DFT results

Calculations on Pr₃SbTe₂ (Immm) with DFT (PBEsol) yield an average volume per atom of 31.7 Å^3/atom. Calculations on Ag₃Al (R3) with r2SCAN meta-GGA yield an average volume per atom of 16.8 Å^3/atom. Calculations on monoclinic aluminum niobate (C2/m) with r2SCAN meta-GGA yield an average volume per atom of 11.8 Å^3/atom. With r²SCAN+U, we obtain for BaCuZnF₇ (P2₁/c) an average volume per atom of 12.8 Å^3/atom. Calculations on Cs₂Cu₂ZrSe₄ (C222) with r²SCAN+rVV10 yield an average volume per atom of 28.0 Å^3/atom. With r2SCAN meta-GGA, we obtain for ZrCuSn (Pnma) an average volume per atom of 18.6 Å^3/atom. With rev-vdW-DF2, we obtain for InAsSe (Pnma) an average volume per atom of 26.8 Å^3/atom. Calculations on Sr₃Sc₂Ge₃O₁₂ (Ia-3d) with r2SCAN meta-GGA yield an average volume per atom of 13.1 Å^3/atom. With r2SCAN meta-GGA, we obtain for Hf2GeSi (Amm2) an average volume per atom of 17.4 Å^3/atom. With r²SCAN+rVV10, we obtain for BaLa₃Te₄ (R-3m) an average volume per atom of 35.7 Å^3/atom. With r2SCAN meta-GGA, we obtain for Zr₄AsTe₅ (R-3m) an average volume per atom of 28.3 Å^3/atom. With r2SCAN meta-GGA, we obtain for Y2Nb2C3 (C2/m) an average volume per atom of 15.7 Å^3/atom.